{"compound": "HfTa5C6", "space_group": "P-3m1, No. 164", "system": "Zr incorporated on the Hf sublattice, 1 in 4", "method": "HSE06", "density of states within about 0.4 eV of the Fermi level [states/eV per atom]": 0.252}